Compound & Space group & System & Method & Remark & Top optical phonon [cm-1] \\
\hline
HfSnS4 & Cmmm & - & MACE-MPA-0 (machine-learned potential) & without LO-TO splitting & 362 \\
MnFe3 & P63/mmc & - & DFT-HSE06 & without LO-TO splitting & 276 \\
MgY3C & Pm-3m & - & DFT-r2SCAN & without LO-TO splitting & 252 \\
RuPd5GeSi2 & Amm2 & - & MACE-MPA-0 (machine-learned potential) & without LO-TO splitting & 357 \\
HfNb5 & C2/m & on the lattice of TiNb5 & PET-MAD-S 1.6 (machine-learned potential) & without LO-TO splitting & 193 \\
PbTiF6 & Fm-3m & - & vdW-DF-cx & without LO-TO splitting & 624 \\
WRu2Zn & Fm-3m & under an applied pressure of 10 GPa & PET-MAD-S 1.6 (machine-learned potential) & without LO-TO splitting & 266 \\
Ru2RhAl3 & Cmmm & lattice fixed to that of Ru2NiAl3 & DFT-r2SCAN & without LO-TO splitting & 377 \\
LaCuSb & P-6m2 & - & PET-MAD-S 1.6 (machine-learned potential) & without LO-TO splitting & 203 \\
Pb4GeSe3Te2 & R3m & - & DFT-PBEsol & without LO-TO splitting & 151 \\
Fe9Ge & C2/m & under an applied pressure of 20 GPa & DFT-PBEsol & without LO-TO splitting & 364 \\
Pb2SnSTe2 & P3m1 & -1.6% (0001) biaxial strain & PET-OMat-S (machine-learned potential) & without LO-TO splitting & 171 \\